Calculated properties

## Ag2HSeI (P21/m)
HISS results
calculated E<sub>gap</sub>: 2.00 eV